Simulation summary

HSEsol predicts that Cu2MgBa (No. 166) has an electronic DOS in a window of about ±0.4 eV centered on the Fermi energy of 0.453 states/eV per atom. rev-vdW-DF2 predicts that an atomically thin sheet of As5P (No. 39) (1 layer thick) has an average nearest-neighbor distance ⟨d_NN⟩ of 2.440 angstrom, a z_max − z_min of the atomic positions of 2.553 angstrom, a lattice parameter a of 3.654 angstrom and a lattice constant b of 13.64 angstrom. PBEsol predicts that TiMnRuSn (F-43m) has a V/N of 14.5 Å^3/atom. PBEsol gives a neutral nitrogen vacancy in WNbTiN3 (No. 174) (36-atom supercell, elemental reference states) an E_form of 4.46 eV. r2SCAN+D3(BJ)+SOC gives an AlCu2Ag(110) slab (No. 99) (film 6.5 angstroms in thickness) (remark: doubtful: the k-mesh, or the interpolation on it, may be too coarse) a work function of 4.67 eV. r2SCAN+SOC gives the (001) surface of Y2Ge3 (Immm) (4.2 Å film) a computed E_gap of 0.00 eV. HSE06 gives In2AuYb (No. 63) a computed E_gap of 0.00 eV. r2SCAN gives nitrogen-site selenium in ZrTiCN (No. 160) (site fraction 1/7) an electronic DOS in a window of about ±0.4 eV centered on the Fermi energy of 0.307 states/eV per atom. HSE06 predicts that tellurium-site nickel in tellurium dioxide (No. 19) (with 12.5% nickel) has a computed largest energy gap near the Fermi level of 2.874 eV, a computed highest occupied to lowest unoccupied eigenvalue gap of 2.874 eV, a total spin moment m_s of the cell of 2 Bohr magnetons and a largest local magnetic moment (spin contribution) of 1.737 Bohr magnetons. As measured, undoped TeO2 (P41212) has an optical gap of 3.5 eV. vdW-DF3-opt2 gives AlGa3P2As2 (I4/mmm) (remark: doubtful: the cell and its end members may not have kept one structure) a ΔE_mix vs. P4/mmm Al2PAs and P4/mmm Ga2PAs of 8.381 meV per atom. HSE12 gives La2Sb (No. 62) a computed E_gap of 0.00 eV. Measurements on La2Sb (I4/mmm) find a band gap of 0 eV (a metal, no gap). WC gives a PtRh(10-11) slab (No. 166) (film 7.0 angstroms in thickness) (remark: doubtful: it includes the strain energy of another functional's geometry) a surface energy γ of 2.52 J m-2. vdW-DF-cx gives a MnCaF6(100) slab (No. 12) (film 11.7 angstroms in thickness) a largest local magnetic moment (spin contribution) of 2.582 Bohr magnetons. PBEsol predicts that a RuSbAs(010) slab (No. 14) (film 16.1 angstroms in thickness) has an electron affinity of 4.79 eV. LDA predicts that a Ba2Se3(110) slab (No. 109) (film 12.8 angstroms in thickness) (remark: doubtful: it includes the strain energy of another functional's geometry) has a surface energy γ of 0.40 J m-2. HSE12s+SOC gives a Sc5GeTe4(100) slab (No. 87) (film 9.1 angstroms in thickness) a computed E_gap of 0.00 eV. HSE06 predicts that an ordered Hf0.8Zr0.2Co(110) slab (No. 123) (film 8.8 angstroms in thickness) (remark: doubtful: it includes the strain energy of another functional's geometry) has a surface energy γ of 2.33 J m-2. r2SCAN+SOC gives a GaNbZr(100) slab (No. 139) (film 3.8 angstroms in thickness) an electronic DOS in a window of about ±0.2 eV centered on the Fermi energy of 1.302 states/eV per atom. PET-MAD-S 1.6 (machine-learned potential) predicts that a neutral Al vacancy (12-fold site) in MgPtAl5 (P4/mmm) (28-atom cell, from the pure elements) has an E_form of 1.37 eV. r2SCAN gives the (100) surface of Sc3FeC4 (Immm) (5.0 Å film) a work function of 3.69 eV. r2SCAN+D3(BJ) predicts that γ-indium monoselenide has a lattice parameter a of 4.021 angstrom and a c-axis lattice parameter of 25.42 angstrom. In experiments on it, a = 4 Å (rhombohedral, X-ray diffraction). PBEsol predicts that WMo2Cr (P4mm) has an electronic DOS in a window of about ±0.4 eV centered on the Fermi energy of 0.673 states/eV per atom. r2SCAN+D3(BJ) gives sulfur-site bismuth (site 4 of 4) in VWTa2S8 (No. 187) (site fraction 1/24) a lattice parameter a of 3.258 angstrom, a c-axis lattice parameter of 24.79 angstrom, an average distance from the dopant site to its 3 nearest neighbors of 2.914 angstrom and a change in cell volume per atom of 1.876 %. HSE06 gives a neutral carbon interstitial defect in Co3ZrSi2 (No. 191) (36-atom supercell, elemental reference states) (remark: doubtful: it includes the strain energy of another functional's geometry) an E_form of 1.34 eV.